First-principles data

Crystal; System; Functional; Remark; ¹⁷O C_Q [MHz]
amorphous InGaZnO4 of low density (5.53 g/cm³); "O atom (bonded to 1 In, 1 Ga and 1 Zn; 3.41 Å from the defect) at interstitial H (charge -1; as a hydroxyl; nearest metals Ga at 2.3 Å, Zn at 2.6 Å, In at 2.8 Å, In at 2.8 Å and Zn at 2.9 Å)"; LAK on r2SCAN geometries; "such values missed their lab check; a learned potential made the glass; it may ionize in a larger cell; metals trap two of the electrons, and in HSE06 such forms are almost never as stable as charge +1; includes a lasting rearrangement of the glass"; 5.60